Computed values

Al3As3GaSb in P3m1, #156 / MACE-MPA-0 (machine-learned potential) / V/N 25 Å3/atom
Fe2Ni5Pd4Pt in Pm, #6 / MACE-MPA-0 (machine-learned potential) / formation energy per atom 0.0 eV per atom
Ag3Se4Te in Imma, #74 / mBEEF / DOS within ~0.4 eV of EF 0.453 states/eV per atom
BaCaNbO6Ta in F-43m, #216, +2% strain applied along the [001] axis / SOGGA / V/N 13 Å3/atom
Co6MoTi in P-6m2, #187, biaxial ε∥ = -2%, (0001) plane / DFT (r2SCAN) / DOS within ~0.2 eV of EF 0.763 states/eV per atom / strain-induced change in total energy 16.65 meV/atom / mean biaxial stress (tension positive) -12.23 GPa
AlLa2LuO6 in Pm, #6 / DFT (r2SCAN) (remark: doubtful) / orientationally averaged effective hole mass (harmonic average) 2.132 m0
C4SiTa2Zr4 in C2/m, #12, at 4 GPa / DFT-PBEsol / V/N 14 Å3/atom
F5Hf2O in Immm, #71 / DFT (r2SCAN) / unit-cell edge length a 5.344 angstrom / cell parameter along the b axis 6.271 angstrom / c-axis lattice parameter 8.079 angstrom / density 5.740 g/cc / average nearest-neighbor distance ⟨dNN⟩ 2.015 angstrom
CrMo4 in I4/m, #87 / DFT-PBEsol / V/N 15 Å3/atom
Ge4Se2SnTe3 in R-3m, #166 / PET-OMat-S (machine-learned potential) / compression modulus 45 GPa
C3Nb2Ru2 in C2/m, #12, +2% biaxial (010) strain at constant perpendicular cell length / DFT (r2SCAN) / DOS within ~0.2 eV of EF 0.382 states/eV per atom / strain-induced change in total energy 14.01 meV/atom / mean biaxial stress (tension positive) 9.069 GPa
orthorhombic mercury(II) oxide, -2.4% strain applied along the [010] axis / HSE06+D3(BJ) / calculated Eg^dir 2.575 eV / median photon energy hν for optical transitions 6.810 eV